First-principles data

optPBE-vdW predicts that Zr3S3SeTe2 [Cm] (-1.5% biaxial strain in the (001) plane) has an energy relative to the unstrained cell of 5.243 meV/atom and a mean in-plane stress, positive in tension of -2.009 GPa.

DFT (PBEsol) gives FH2Na2Rb [I4/mmm] an elastic Debye temperature of 306.1 K.

DFT (PBEsol) gives HfNb2O7 (hafnium niobium oxide) [Pa-3] a static dielectric constant of 10.9.

PET-OMAD-S (machine-learned potential) gives Nb4Ru3Al intermetallic [P4/mmm] an elastic constant C44 of 71.41 GPa, a Poisson's ratio (Hill average) of 0.354, a longitudinal speed of sound in a polycrystal of 5.437 km/s, a transverse speed of sound in a polycrystal of 2.582 km/s and an elastic Debye temperature of 344.9 K.

HSE06 hybrid DFT gives K2LiIrCl6 (potassium lithium iridium chloride) [I4/m] (on the lattice of Rb2LiIrCl6) a lowest optical phonon at the zone centre (negative if imaginary) of -26.62 cm⁻¹.

DFT (PBEsol) predicts that BaMg [Fd-3m] has a density of states within about 0.2 eV of the Fermi level of 0.314 states/eV per atom.

vdW-DF3-opt1 gives Cu3InSb (copper indium antimonide) [P-6m2] a volume of 17.2 Å³ per atom.

r2SCAN+SOC gives PbGe3Si8 [P3m1] a density of states within about 0.4 eV of the Fermi level of 0.089 states/eV per atom.

SOGGA predicts that LaZn3 intermetallic [Pmmn] has a formation energy of -0.27 eV per atom.

AM05 gives Sr2ZnO2Br2 [C2/m] a volume of 21.4 Å³ per atom.

vdW-DF3-opt2 predicts that Ga3Ge3S2Sb3Se [P31m] has an energy of mixing from GeGaSbSe and GeGaSbS in the P3m1 structure of -1.208 meV/atom.

HSE06 hybrid DFT predicts that B2NP [P3m1] has a lowest optical phonon at the zone centre (negative if imaginary) of 288.4 cm⁻¹.

optB86b-vdW gives Al2As2In3NP2 [Cm] (remark: doubtful: it includes the strain energy of another functional's geometry) an energy of mixing from In3Al2N3P2 and In3Al2As3P2 in the Cm structure of 0.342 meV/atom.

r2SCAN+D3(BJ) predicts that HfS2Se2Sn [P-3m1] (-0.5% biaxial strain in the (0001) plane) has a volume of 23.8 Å³ per atom.

rVV10 gives In2CdF4 (indium cadmium fluoride) [I4/mmm] (+3.6% biaxial strain in the (001) plane, other dimensions held) an energy relative to the unstrained cell of 14.64 meV/atom and a mean in-plane stress, positive in tension of 3.438 GPa.

DFT (PBEsol) predicts that BaPbTe2 (barium lead telluride) [R-3m] has an elastic Debye temperature of 170.4 K.